Computed values

Task: estimate the r²SCAN result for Ag₂GeSe₄Zn [C2].
Answer: V/N 24.8 Å3/atom

Task: estimate the r²SCAN result for ordered In₀.₁₂₅Ga₀.₁₂₅Al₀.₇₅P₀.₅As₀.₅ [Imm2].
Answer: V/N 22.2 Å3/atom

Task: estimate the r²SCAN result for GaPtSi [P4/nmm].
Answer: V/N 16.6 Å3/atom

Task: estimate the GGA-PBEsol result for NbO₈TiW₂ [Cmm2].
Answer: V/N 11.0 Å3/atom

Q: What does GGA-PBEsol give for CdNaRbSeTe [Ama2]?
A: The V/N is 32.2 Å3/atom.

Task: estimate the r2SCAN+D4 result for AsAuBa₂ [Fm3̄m].
Answer: V/N 31.4 Å3/atom

Task: estimate the r²SCAN result for Pb2HgO2Cl2 [C2/m].
Answer: V/N 22.3 Å3/atom

Task: estimate the Hartree-Fock result for O₃SbSc [R3m].
Answer: V/N 15.5 Å3/atom

Task: estimate the r²SCAN result for ReSeTe [F4̄3m].
Answer: V/N 22.7 Å3/atom

Task: estimate the GGA-PBEsol result for C₂UW [Pnma].
Answer: V/N 12.2 Å3/atom

Task: estimate the GGA-PBEsol result for Pt3AgGa2 [P4/mmm].
Answer: V/N 14.9 Å3/atom

Q: What does GGA-PBEsol give for ordered In₀.₅Ga₀.₅Se [P1̄]?
A: The V/N is 25.7 Å3/atom.

Task: estimate the r²SCAN result for AlO₃Si [P3̄1m].
Answer: V/N 10.7 Å3/atom

Q: What does r²SCAN give for Ca₄Zn₃ [Fmmm]?
A: The V/N is 27.7 Å3/atom.

Task: estimate the MACE-MPA-0 (machine-learned potential) result for Fe₂Mn₂NiPd [Amm2].
Answer: V/N 12.7 Å3/atom

Task: estimate the GGA-PBEsol result for ZrTa2NbN4 [P4mm].
Answer: V/N 10.8 Å3/atom

Task: estimate the HSE result for Sr3Ca5Ni2S12 [R32].
Answer: V/N 22.1 Å3/atom

Q: What does r²SCAN give for NiSn₄ [P4/nbm] (remark: doubtful: it relaxed to a cell whose proportions differ from the given one's by over 8%)?
A: The V/N is 23.6 Å3/atom.

Q: What does SOGGA11 give for Ba₆O₈Zr [Fm3̄m]?
A: The V/N is 21.0 Å3/atom.

Q: What does GGA-PBEsol give for HfRhRuZr [F4̄3m]?
A: The V/N is 16.9 Å3/atom.

Q: What does MACE-MPA-0 (machine-learned potential) give for B₂CNi₂Y [I4/mmm]?
A: The V/N is 10.8 Å3/atom.

Q: What does GGA-PBEsol give for Pt₃Te₂ [R32]?
A: The V/N is 20.8 Å3/atom.

Q: What does SevenNet-0+D3(BJ) (machine-learned potential) give for AlBaGaO₄ [P6₃]?
A: The V/N is 15.6 Å3/atom.

Task: estimate the rev-vdW-DF2 result for AlSe [Cm].
Answer: V/N 25.1 Å3/atom